Computed values

Crystal	Theory	Remark	ΔE of reaction with adsorbates at infinite separation [eV]
step in which adsorbed CH₃CCCCH₂ and adsorbed O react to give adsorbed CH₃CCCCH and adsorbed OH on Mo(110)	r²SCAN+rVV10//rev-vdW-DF2	not checked against measurements	0.30